First-principles data

tantalum boride (Ta3B4) [Immm, #71]
functional: r2SCAN+SOC
electronic DOS in a window of about ±0.4 eV centered on the Fermi energy: 0.261 states/eV per atom

barium palladium phosphide (BaPdP) [P63/mmc, #194], (11-20) surface plane, thickness t = 10.4 Å
functional: DFT-HSE06
electron work function: 3.15 eV